Within DFT-LDA, Mo-doped Σ5 (210)[001] symmetric tilt grain boundary in fcc Cu (on Cu sites, solute coverage 1.17 atoms/nm²) (remark: the functionals differ on the solute's moment) is found to have a magnetic moment of the Mo solute of 0.00 Bohr magnetons.